Computed values

DFT (PBEsol) predicts that Be2CdMgTe4 [P3m1] has a calculated band gap Eg of 1.5 eV.

HSE06+D3(BJ) predicts that W5Se2 [I4/mmm] has a calculated band gap Eg of 0.0 eV.